Crystal  Symmetry  System  observed  Functional  Remark  Result
ordered Mg0.5Zn0.5S0.5Se0.5  P3m1, #156  -  -  GGA-PBEsol  -  arithmetic mean of the Voigt and Reuss shear moduli 20.86 GPa; E_Hill 56.17 GPa; elastic tensor component C11 93.44 GPa; elastic tensor component C12 49.46 GPa; elastic tensor component C13 41.34 GPa
ordered Cd0.25Zn0.75Te  P-43m, #215  -  -  Stillinger-Weber (force field)  -  volume per atom 30 A^3/atom
Mg6WSeO12  R-3, #148  -  -  PET-OMAD-S (machine-learned potential)  -  elastic tensor component C44 79.51 GPa; Poisson's ratio from the Hill-averaged bulk and shear moduli 0.272; polycrystalline P-wave velocity 7.127 km/s; speed of sound (shear waves, polycrystal) 3.989 km/s; θD from the mean sound velocity 602.8 K
HfZr2TiO8  C222  -  -  rev-vdW-DF2  -  calculated minimum direct energy gap 2.905 eV
ScInO3  R32, #155  -  -  SevenNet-0 (machine-learned potential)  -  elastic tensor component C44 61.27 GPa; Poisson's ratio from the Hill-averaged bulk and shear moduli 0.333; polycrystalline P-wave velocity 6.621 km/s; speed of sound (shear waves, polycrystal) 3.310 km/s; θD from the mean sound velocity 474.3 K
ordered In1.5Al0.5O3  R3, #146  (10-10) biaxial strain, ε = -2.4%  -  MACE-MPA-0 (machine-learned potential)  -  volume per atom 12 A^3/atom
MgAgPO4  Cmcm, #63  -  -  GGA-PBEsol  -  volume per atom 11 A^3/atom
BiSbSeTe2  -  free-standing 2D crystal, +1% in-plane biaxial strain  -  GGA-PBE  doubtful  electron affinity χ 4.7 eV
CdZn5Se3Te3  P3m1, #156  -  -  PET-OMAD-S+D3(BJ) (machine-learned potential)  without LO-TO splitting  ω_max(Γ) 238 cm⁻¹
BaTiO3 (barium metatitanate)  Amm2, #38  under uniaxial strain of +0.75% in the [001] direction  unstrained BaTiO3 (tetragonal, P4mm): band gap 3.2 eV  GW (G₀W₀@PBEsol)  -  calculated bandgap energy 3.9 eV
ordered Si0.25Ge0.75  P3m1, #156  -  -  GGA-PBEsol  doubtful: the gap is so narrow that the bands may be crossed or inverted  calculated minimum direct energy gap 0.026 eV
TaMoSeTe3  -  free-standing 2D crystal, ΔL/L0 = +2% along the in-plane direction orthogonal to a shortest lattice vector, other dimensions clamped  -  MACE-MPA-0 (machine-learned potential)  -  total energy per atom referenced to zero strain 2.807 meV/atom; 2D uniaxial stress σ (positive in tension) 1.190 N/m
Fe3PtNi  P4mm, #99  under uniaxial strain of +2.4% in the [001] direction  -  GGA-PBEsol  -  largest local spin magnetic moment μ_spin 2.755 μB; axial stress under uniaxial loading (tensile positive) 3.038 GPa
NaPF6 (sodium hexafluorophosphate)  R-3, #148  -  -  LDA  -  elastic tensor component C33 71.28 GPa; elastic tensor component C44 26.60 GPa; Poisson's ratio from the Hill-averaged bulk and shear moduli 0.321; polycrystalline P-wave velocity 4.618 km/s; speed of sound (shear waves, polycrystal) 2.369 km/s; θD from the mean sound velocity 359.9 K
SnGe2  P-3m1, #164  -  -  GGA-PBE  -  formation energy 0.0 eV atom⁻¹
ordered Zn0.5Cd0.5O  P4/mmm, #123  -  -  r²SCAN  doubtful: the gap is so narrow that the bands may be crossed or inverted  calculated minimum direct energy gap 1.852 eV